Calculated properties

[PBEsol on HSE06 geometries] beta-Si₃N₄ [P6₃/m, hexagonal], Ir_Si, charge -2, spin 1/2, about C1 symmetry, nucleus: Ir with 5 N at 2.01 to 2.43 Å, part of the defect and with the most spin (remark: transition-metal guests' couplings missed their lab check; the ground state is unsure; much of the isotropic part may be the PAW potential's error; the PAW potential made test molecules' isotropic parts too large; the orbital term is left out, and may be large; the isotropic part lacks core polarization): ¹⁹³Ir isotropic hyperfine parameter a = 24.2 MHz